Computed values

r2SCAN meta-GGA gives Al5Mo in P6_322, No. 182 (under uniaxial strain of +2% in the [0001] direction) a strain averaged over the two transverse directions of -0.354 %. GGA-PBEsol gives Sn2InCuP4 in I-4, No. 82 (under uniaxial strain of +2.4% in the [001] direction) a strain averaged over the two transverse directions of -0.821 %. GGA-PBE gives Ti8C5 in R-3m, No. 166 (under uniaxial strain of +0.75% in the [0001] direction) a strain averaged over the two transverse directions of -0.132 %. DFT-LDA predicts that AlGa2N3 in P3m1, No. 156 (under uniaxial strain of -1.2% in the [11-20] direction) has a strain averaged over the two transverse directions of 0.296 %. GGA-PBE gives δ-SnAu (under uniaxial strain of +2% in the [1-100] direction) a strain averaged over the two transverse directions of -0.897 %. GGA-PBE gives Hf4ZnSi in I422 (-2% uniaxial strain along [110]) a strain averaged over the two transverse directions of 0.635 %. DFT-LDA predicts that AgCo in P-6m2, No. 187 (under uniaxial strain of -2.4% in the [11-20] direction) has a strain averaged over the two transverse directions of 0.847 %. GGA-PBE predicts that AlGa2As3 in I-4m2, No. 119 (under uniaxial strain of +1% in the [110] direction) has a strain averaged over the two transverse directions of -0.302 %. GGA-PBEsol gives ilmenite SnMgO3 (under uniaxial strain of -0.75% in the [0001] direction) a strain averaged over the two transverse directions of 0.156 %. r2SCAN meta-GGA predicts that Nb2CN in P4/nmm, No. 129 (under uniaxial strain of -1.6% in the [001] direction) has a strain averaged over the two transverse directions of 0.272 %. GGA-PBEsol predicts that WHfCN in P3m1, No. 156 (under uniaxial strain of +1.5% in the [0001] direction) has a strain averaged over the two transverse directions of -0.236 %. GGA-PBE predicts that ordered Ge0.125Si0.875C in P3m1, No. 156 (under uniaxial strain of +1.5% in the [0001] direction) has a strain averaged over the two transverse directions of -0.121 %. GGA-PBE predicts that NiHI in P6_3/mmc, No. 194 (under uniaxial strain of -1.5% in the [0001] direction) has a strain averaged over the two transverse directions of 0.204 %. GGA-PBE predicts that ordered In0.5Ga0.5Sb in P3m1, No. 156 (under uniaxial strain of +1% in the [1-100] direction) has a strain averaged over the two transverse directions of -0.229 %. GGA-PBE predicts that ordered Sc0.75In0.25N in R-3m, No. 166 (under uniaxial strain of +3.6% in the [1-100] direction) has a strain averaged over the two transverse directions of -0.682 %. GGA-PBEsol predicts that LaYO3 in P3m1 (-1% uniaxial strain along [0001]) has a strain averaged over the two transverse directions of 0.263 %. GGA-PBEsol predicts that LaH2F in P6/mmm, No. 191 (under uniaxial strain of -1% in the [11-20] direction) has a strain averaged over the two transverse directions of 0.164 %. GGA-PBE gives Ga5CoTi in P4/mmm, No. 123 (under uniaxial strain of +1% in the [001] direction) a strain averaged over the two transverse directions of -0.301 %. GGA-PBEsol gives α-Li3N (under uniaxial strain of +1% in the [0001] direction) a strain averaged over the two transverse directions of -0.044 %. GGA-PBE predicts that NbTaNa2O6 in R-3, No. 148 (under uniaxial strain of -2% in the [0001] direction) has a strain averaged over the two transverse directions of 0.515 %. GGA-PBEsol gives ZnS in P6_3mc, No. 186 (under uniaxial strain of +1.5% in the [0001] direction) a strain averaged over the two transverse directions of -0.335 %. GGA-PBE predicts that Ni4Co3Fe3 in P4mm, No. 99 (under uniaxial strain of -2% in the [001] direction) has a strain averaged over the two transverse directions of 0.707 %. GGA-PBEsol gives Al3ScO6 in R3, No. 146 (under uniaxial strain of +3.6% in the [0001] direction) a strain averaged over the two transverse directions of -0.670 %. rev-vdW-DF2 gives TiMoSe3Te in P2_1/m, No. 11 (under uniaxial strain of -1% in the [100] direction) a strain averaged over the two transverse directions of 0.364 %. GGA-PBEsol predicts that Ba2ZrSnO6 in P4/mmm (-1.5% uniaxial strain along [001]) has a strain averaged over the two transverse directions of 0.348 %. GGA-PBE gives NbTaLi2O6 in R-3, No. 148 (under uniaxial strain of +0.75% in the [1-100] direction) a strain averaged over the two transverse directions of -0.163 %. rev-vdW-DF2 predicts that TlSbPF in R3m, No. 160 (under uniaxial strain of -1.5% in the [1-100] direction) has a strain averaged over the two transverse directions of 0.736 %. GGA-PBE gives rhombohedral KNbO3 in R3m (+2% uniaxial strain along [0001]) a strain averaged over the two transverse directions of -0.298 %. GGA-PBE predicts that HfSnPb2O6 in R3m, No. 160 (under uniaxial strain of -1.5% in the [11-20] direction) has a strain averaged over the two transverse directions of 0.445 %. GGA-PBE gives Ag2InGaS4 in I-4 (-1.6% uniaxial strain along [001]) a strain averaged over the two transverse directions of 0.649 %. PBE+D3(BJ) gives ordered Hf0.5Zr0.5S2 in P-3m1, No. 164 (under uniaxial strain of -4.5% in the [1-100] direction) a strain averaged over the two transverse directions of 0.832 %. GGA-PBE gives SnSb in P4/mmm, No. 123 (under uniaxial strain of -0.75% in the [110] direction) a strain averaged over the two transverse directions of 0.326 %.